Calculated properties

Formula  Symmetry  Case  Functional  Remark  Result
single interstitial Cd atom in a-SiO2  -  E_F − E_VBM = E_g/2  r2SCAN+rVV10 on r2SCAN geometries  not checked against measurements; a learned potential made the glass; no lower charge was tried  minimum-energy charge state q 0.00 e
gallium(III) nitride  #186  interstitial Mg at the threading edge (a-type) dislocation, Burgers vector 1/3⟨11-20⟩, line along [0001], glide plane (1-100), core structure: 5/7 ring, one defect per 10.4 Å of line  HSE06 on r2SCAN geometries  not checked against measurements  equilibrium charge state q at the dislocation core for E_F = E_VBM + 51% of E_g 0.00 e; most stable charge state in the bulk with the Fermi level 51% of the way up the gap 2 e; 0/-1 charge-state transition energy at the dislocation core, referenced to the bulk valence band edge 2.46 eV; -1/-2 charge-state transition energy at the dislocation core, referenced to the bulk valence band edge 2.59 eV
gallium(III) phosphide  #216  interstitial Ni at the P core of the 30° Shockley partial, Burgers vector 1/6⟨112⟩, line along ⟨110⟩, glide plane (111), core structure: glide set, with its core atoms paired along the line, one defect per 15.4 Å of line  HSE06 on r2SCAN geometries  not checked against measurements  most stable charge state at the dislocation core with the Fermi level at mid-gap -1 e; lowest-formation-energy charge state in the bulk crystal, E_F at midgap 0.00 e; charge transition level ε(+1/0) in the bulk, relative to the VBM 0.70 eV
indium(III) phosphide  #216  In vacancy at the perfect screw dislocation, Burgers vector 1/2⟨110⟩, line along ⟨110⟩, core structure: glide set, reconstructed with a double period, one defect per 16.7 Å of line  HSE06 on r2SCAN geometries  not checked against measurements; a neighbour fills the vacancy at the core or in the bulk  most stable charge state at the dislocation core with the Fermi level at mid-gap 1 e; lowest-formation-energy charge state in the bulk crystal, E_F at midgap 1 e; +1/-1 charge-state transition energy at the dislocation core, referenced to the bulk valence band edge 0.89 eV; charge transition level ε(+3/+1) in the bulk, relative to the VBM 0.39 eV; charge transition level ε(+1/-3) in the bulk, relative to the VBM 1.08 eV
one additional Ru atom in an amorphous borosilicate network with four B atoms per 15 Si atoms  -  E_F − E_VBM = E_g/2  PBEsol on r2SCAN geometries  not checked against measurements; the glass is a bond-switching model  minimum-energy charge state q 0.00 e
interstitial Mg atom in a-SiO2 with an OH:Si ratio of 1:6  -  E_F − E_VBM = E_g/2  r²SCAN  not checked against measurements; the glass is a bond-switching model  minimum-energy charge state q 2 e
single Cu atom inserted into an amorphous SiCN:H network with 39 at.% H  -  E_F − E_VBM = E_g/2  r²SCAN  not checked against measurements; the glass is a bond-switching model; no lower charge was tried  minimum-energy charge state q -1 e
an extra Sc atom in amorphous InGaZnO4  -  Fermi level at mid-gap  r²SCAN  not checked against measurements; a learned potential made the glass  minimum-energy charge state q 3 e
interstitial indium impurity in amorphous hydrogenated silicon-rich nitride (SiN:H, 13% H)  -  E_F − E_VBM = E_g/2  r2SCAN+rVV10 on r2SCAN geometries  not checked against measurements; the glass is a bond-switching model  minimum-energy charge state q 1 e
elemental silicon  #227  Pt on Si's site at the Frank partial of interstitial type, Burgers vector 1/3⟨111⟩, line along ⟨110⟩, fault plane (111), core structure: 5/7 ring, with every atom fourfold, one defect per 15.4 Å of line  HSE06 on r2SCAN geometries  not checked against measurements  most stable charge state at the dislocation core with the Fermi level at mid-gap 0.00 e; lowest-formation-energy charge state in the bulk crystal, E_F at midgap 0.00 e; 0/-1 charge-state transition energy at the dislocation core, referenced to the bulk valence band edge 0.62 eV; charge transition level ε(+2/+1) in the bulk, relative to the VBM 0.07 eV; charge transition level ε(+1/0) in the bulk, relative to the VBM 0.35 eV; charge transition level ε(0/-1) in the bulk, relative to the VBM 0.88 eV
an extra K atom in amorphous SiO2 with one OH group to six Si  -  Fermi level at mid-gap  DD-PBE0 on r2SCAN geometries  not checked against measurements; the glass is a bond-switching model  minimum-energy charge state q 1 e
gallium(III) arsenide  #216  Mg on Ga's site at the As core of the perfect 60° dislocation, Burgers vector 1/2⟨110⟩, line along ⟨110⟩, glide plane (111), core structure: glide set, with a 5/7 ring and a single period, one defect per 16.0 Å of line  HSE06 on r2SCAN geometries  not checked against measurements  most stable charge state at the dislocation core with the Fermi level at mid-gap -1 e; lowest-formation-energy charge state in the bulk crystal, E_F at midgap -1 e
one extra Ru atom in carbon-doped silicon oxide (SiCOH) with a 1:3 methyl-to-Si ratio  -  E_F − E_VBM = E_g/2  HSE06 on r2SCAN geometries  not checked against measurements; the glass is a bond-switching model  minimum-energy charge state q 0.00 e
interstitial Bi atom in organosilicate glass (SiCOH) with a single methyl group per Si  -  E_F − E_VBM = E_g/2  HSE06 on r2SCAN geometries  not checked against measurements; the glass is a bond-switching model  minimum-energy charge state q 0.00 e
single interstitial Cu atom in a-Zr2Al2O7  -  E_F − E_VBM = E_g/2  r2SCAN+rVV10 on r2SCAN geometries  not checked against measurements; a learned potential made the glass  minimum-energy charge state q 1 e
an extra Mg atom in amorphous SiBCN with 8% H  -  Fermi level at mid-gap  DD-PBE0 on r2SCAN geometries  not checked against measurements; the glass is a bond-switching model; no lower charge was tried; the guest binds to a flaw of the glass in some cells  minimum-energy charge state q 0.00 e
an extra Cu atom in amorphous Na2Si2O5  -  Fermi level at mid-gap  r²SCAN  not checked against measurements; a learned potential made the glass  minimum-energy charge state q 1 e
single interstitial La atom in a-LaAlO3  -  E_F − E_VBM = E_g/2  DD-PBE0 on r2SCAN geometries  not checked against measurements; a learned potential made the glass  minimum-energy charge state q 3 e
extra potassium atom in amorphous SiOₓ where x = 1.5  -  E_F − E_VBM = E_g/2  PBEsol on r2SCAN geometries  not checked against measurements; the glass is a bond-switching model  minimum-energy charge state q 1 e
an extra Na atom in amorphous sp²-bonded BN  -  Fermi level at mid-gap  PBEsol on r2SCAN geometries  not checked against measurements; the glass is a bond-switching model  minimum-energy charge state q 1 e
single interstitial Pb atom in a-SiO2  -  E_F − E_VBM = E_g/2  DD-PBE0 on r2SCAN geometries  not checked against measurements; a learned potential made the glass  minimum-energy charge state q 1 e
Ca interstitial in hydrogenated amorphous silicon nitride (a-SiN:H, 20 at.% H)  -  E_F − E_VBM = E_g/2  PBEsol on r2SCAN geometries  not checked against measurements; the glass is a bond-switching model; no lower charge was tried; the guest binds to a flaw of the glass in some cells  minimum-energy charge state q 0.00 e
additional Mg atom in organosilicate glass (SiCOH) with a 25% fraction of CH2 bridging groups  -  E_F − E_VBM = E_g/2  DD-PBE0 on r2SCAN geometries  not checked against measurements; the glass is a bond-switching model; no lower charge was tried  minimum-energy charge state q 2 e
Ge  Fd-3m  As on Ge's site at the 30° Shockley partial, Burgers vector 1/6⟨112⟩, line along ⟨110⟩, glide plane (111), core structure: glide set, with its core atoms paired along the line, one defect per 16.1 Å of line  HSE06 on r2SCAN geometries  not checked against measurements; an electronic state is unsure  most stable charge state at the dislocation core with the Fermi level at mid-gap 1 e; lowest-formation-energy charge state in the bulk crystal, E_F at midgap 1 e
an extra Mg atom in amorphous Si2N2O  -  Fermi level at mid-gap  r2SCAN+rVV10 on r2SCAN geometries  not checked against measurements; a learned potential made the glass; no lower charge was tried; the guest binds to a flaw of the glass in some cells  minimum-energy charge state q 0.00 e
single interstitial Cu atom in a-GeO2  -  E_F − E_VBM = E_g/2  HSE06 on r2SCAN geometries  not checked against measurements; a learned potential made the glass  minimum-energy charge state q 1 e
single K atom inserted into an amorphous SiCN:H network with 39 at.% H  -  E_F − E_VBM = E_g/2  HSE06 on r2SCAN geometries  not checked against measurements; the glass is a bond-switching model  minimum-energy charge state q 1 e
single Zn interstitial in H-free a-SiOC containing 9% C  -  E_F − E_VBM = E_g/2  HSE06 on r2SCAN geometries  not checked against measurements; the glass is a bond-switching model; no lower charge was tried  minimum-energy charge state q 0.00 e
an extra Mg atom in amorphous Si3N4  -  Fermi level at mid-gap  DD-PBE0 on r2SCAN geometries  not checked against measurements; a learned potential made the glass; no lower charge was tried; the guest binds to a flaw of the glass in some cells  minimum-energy charge state q 0.00 e
single Al interstitial in H-free a-SiOC containing 9% C  -  E_F − E_VBM = E_g/2  DD-PBE0 on r2SCAN geometries  not checked against measurements; the glass is a bond-switching model  minimum-energy charge state q 1 e
single interstitial Mg atom in a-AlN  -  E_F − E_VBM = E_g/2  PBEsol on r2SCAN geometries  not checked against measurements; a learned potential made the glass  minimum-energy charge state q 2 e
an extra Ru atom in amorphous Y2Si2O7  -  Fermi level at mid-gap  r2SCAN+rVV10 on r2SCAN geometries  not checked against measurements; a learned potential made the glass  minimum-energy charge state q 2 e